First-principles data

Sc3ON [R-3] / r2SCAN / average volume per atom: 13.7 Å^3/atom
Sc10TaNb9O40 [C2] / r2SCAN / average volume per atom: 11.9 Å^3/atom
Sc3AlO [Pm-3m] / r2SCAN / average volume per atom: 16.8 Å^3/atom
Hg2TeF5 [Cm] / r2SCAN+rVV10 / average volume per atom: 18.9 Å^3/atom
Cs4Sc2S5 [P-1] / r2SCAN / G: 5 GPa / elastic modulus (E): 13 GPa
Ge5As4P25 [C2] / HSE06 / computed band gap Eg: 0.85 eV
double perovskite Ba2ScNbO6 [Fm-3m] / r2SCAN / r2SCAN electronic dielectric constant: 4.76
HfZr2N4 [Fd-3m] / a learned potential, quasi-harmonic to first order, on a structure that the potential relaxed and DFT didn't / average linear thermal expansion coefficient at 300 K (machine-learning potential): 5.0 ppm/K / average linear CTE (300–1000 K, MLIP): 6.1 ppm/K / Grüneisen γ (300 K, ML potential): 1.42 / thermal pressure coefficient at 300 K from a machine-learning potential: 3.30 MPa/K / linear thermal expansion coefficient along the a axis at 300 K from a machine-learning potential: 5.0 ppm/K / αb (300 K, MLIP): 5.0 ppm/K
CsNaCaI3Br [Cmc21] / DD-RSH-CAM with spin-orbit coupling / computed DD-RSH-CAM direct–fundamental gap difference Eg,dir − Eg: 0.00 eV
MgGe3N4 [P212121] / HSE06 / computed direct gap Eg^dir: 2.96 eV
TlCu3In6GeTe13 [R3] / an optimally tuned hybrid (PBE-based) / optimally tuned short-range exact-exchange fraction: 26.0 % / WF spread Ω for the orbital used to tune the hybrid: 3.60 Å²
Ba3TiO5 [P4/ncc], temperature: 300 / Boltzmann equation in PET-MAD, on a structure that the potential relaxed and DFT didn't / relative weight of the Wigner coherence term in κ_lat at 300 K (BTE with an ML interatomic potential): 39.31 % / relative weight of the four-phonon channel in the scattering of phonons that carry heat, from MLIP-based Boltzmann transport at 300 K: 16.2 % / phonon MFP at 50% of cumulative κL at 300 K from the Boltzmann transport equation with an MLIP: 5.1 nm / BTE-calculated a-axis lattice thermal conductivity κL at T = 300 K using a machine learning potential (MLP): 1.28 W/m-K / lattice contribution to the thermal conductivity along b at 300 K (Boltzmann transport, ML interatomic potential): 1.28 W/m-K / c-axis κ_lat at 300 K from Boltzmann transport with a machine-learned force field: 1.36 W/m-K
disodium ditungstate [Cmce] / DD-r2SCANH with spin-orbit coupling / computed band gap Eg: 6.95 eV
DyBi2O4I [P4/mmm] / r2SCAN with the gap of HSE06, with independent particles / k_film(193 nm): 2.09 / film refractive index at 193 nm: 2.45
Ca3V2O8 [P21/c] / HSE06 / computed band gap Eg: 5.31 eV [measured: Ca3V2O8 (R3c): optical gap = 3.5 eV (fundamental absorption boundary, optical absorption)]
CaMgSe2 [R-3m], temperature: 300 / Boltzmann equation in r2SCAN+rVV10 / isotropic average of the lattice thermal conductivity tensor at 300 K (Boltzmann transport, r2SCAN meta-GGA): 6.56 W/m-K / smallest principal value of the lattice thermal conductivity tensor at 300 K from r²SCAN with van der Waals interactions: 6.10 W/m-K / κL anisotropy (max/min) at 300 K from the r²SCAN phonon BTE: 1.22 / r2SCAN Boltzmann-equation mean phonon linewidth relative to frequency at 300 K: 1.90 % / relative coherence contribution to the lattice thermal conductivity at 300 K (BTE, r2SCAN): 3.00 %
RhIr4 [R-3m], wavelength: 633, thickness: 10 / r2SCAN / smallest principal value of ħω_p: 9.46 eV / principal plasma energy ratio ħω_p,mid/ħω_p,max: 1 / spectral reflectance at 633 nm: 76 % / −Re(ε)/Im(ε) at a wavelength of 633 nm: 0.66 / L* value: 90 / redness (a*): 0.00
CuGa3As2Te2 [P-4m2] / AMSET without the carriers' screening of phonons (r2SCAN's bands fitted to HSE06's, with spin-orbit coupling) / AMSET thermopower at n = 10¹⁹ cm⁻³ and T = 900 K: -294 μV/K / polar optical phonon scattering rate of electrons in the pure crystal at 900 K: 26.8 per ps / fraction of electron scattering due to polar phonons in the pure crystal at 900 K: 78 %
Nd7ThB48 [I4/mmm] / r2SCAN (remark: 4f levels left out) / computed band gap Eg: 0.00 eV
Zn2SnP2Te [I-4m2], (116) surface / r2SCAN / VBM depth below vacuum: 5.41 eV
(0001)-oriented Na2Ca5Si4S8 surface [P-3m1] / r2SCAN+rVV10 / VBM depth below vacuum: 1.44 eV
MgGa2S4 [Fd-3m] / r2SCAN+rVV10 / computed direct gap Eg^dir: 1.79 eV
LiAu2Sb [Pmmn] / r2SCAN / signed spin polarisation of the current (majority +, minority −): 0.00 % / minimum plasma frequency over all directions: 3.15 eV / maximum plasma frequency over all directions: 4.16 eV / bulk resistivity times mean free path, ρ0λ: 27.4 10⁻¹⁶ Ω m² / ρλ along the best axis: 23.1 10⁻¹⁶ Ω m² / ρ0λ along the worst transport axis: 34.8 10⁻¹⁶ Ω m²
LiAlAs2 [Pca21] / r2SCANh / average volume per atom: 20.4 Å^3/atom